Calculated properties

Within a mean-field microkinetic model on rev-vdW-DF2 (worse than guessing on published processes), thermal ALD of TiN on N/Ti-terminated TiN(100) from Ti(CH3)2Cp2, then NH3, then H2 (doses: 10 Pa for 2 s then 100 Pa for 10 s then 100 Pa for 10 s, with 5 s purges) (remark: this model missed its lab check; the model lacks some of a nitride's states, so a lack of growth may be false; the model has no sink for the precursor's carbon, so any that stays limits growth; no sign that the precursor is stable; the precursor may go on decomposing, so the real window may end far lower; the film may be impure) is found to have an upper temperature limit of the ALD window (scanned from 50 to 400 °C) of 400 °C.
thermal ALD of Ni on Ni(111) from Ni(tmeda)Cl2, then HCOOH (doses: 10 Pa for 2 s then 100 Pa for 10 s, with 5 s purges, tmeda: tetramethylethylenediamine) was studied in a mean-field microkinetic model on rev-vdW-DF2 (worse than guessing on published processes) (remark: this model missed its lab check; may miss an oxide, with no Hubbard U; the model has no sink for the precursor's carbon, so any that stays limits growth; no sign that the precursor is stable), where its upper temperature limit of the ALD window (scanned from 50 to 400 °C) equals 400 °C.
Within a mean-field microkinetic model on rev-vdW-DF2 (worse than guessing on published processes), thermal ALD Mo on Mo(321) substrates, precursor Mo(PhEt)2 with O2 as first and H2 as second coreactant (doses: 10 Pa for 2 s then 100 Pa for 10 s then 100 Pa for 10 s, with 5 s purges, PhEt: ethylbenzene) (remark: this model missed its lab check; every site acts as a step edge in the model; the precursor already loosens a ligand as it lands; the model has no sink for the precursor's carbon, so any that stays limits growth; no sign that the precursor is stable; saturation is unsure, as dense layers rebuild the surface; rests on which adsorbates are assumed to crowd each other; the precursor may go on decomposing, so the real window may end far lower; the film may be impure; by-products leave only because the model's crowding weakens their binding) is found to have an upper temperature limit of the ALD window (scanned from 50 to 400 °C) of 400 °C.
Within a mean-field microkinetic model on rev-vdW-DF2 (worse than guessing on published processes), thermal ALD of ruthenium on the (10-15) surface of Ru from (η6-ethylbenzene)(η4-1,3-cyclohexadiene)ruthenium(0), then O3, then H2 (doses: 10 Pa for 2 s then 100 Pa for 10 s then 100 Pa for 10 s, with 5 s purges, PhEt: ethylbenzene, chd: 1,3-cyclohexadiene) (remark: this model missed its lab check; every site acts as a step edge in the model; the precursor already loosens a ligand as it lands; the model has no sink for the precursor's carbon, so any that stays limits growth; no sign that the precursor is stable; rests on which adsorbates are assumed to crowd each other; the precursor may go on decomposing, so the real window may end far lower; the film may be impure; by-products leave only because the model's crowding weakens their binding; near this end, the cycles swing, perhaps falsely, and their mean is taken) is found to have an upper temperature limit of the ALD window (scanned from 50 to 400 °C) of 175 °C.
thermal ALD of Pt on Pt(111) using sequential pulses of Pt(acac)2, O2 and CH3OH (doses: 10 Pa for 2 s then 100 Pa for 10 s then 100 Pa for 10 s, with 5 s purges, acac: acetylacetonate) was studied in a mean-field microkinetic model on rev-vdW-DF2 (worse than guessing on published processes) (remark: this model missed its lab check; depends on steps whose barriers are unknown; the model has no sink for the precursor's carbon, so any that stays limits growth; no sign that the precursor is stable; the precursor may go on decomposing, so the real window may end far lower; the film may be impure), where its upper temperature limit of the ALD window (scanned from 50 to 400 °C) equals 400 °C.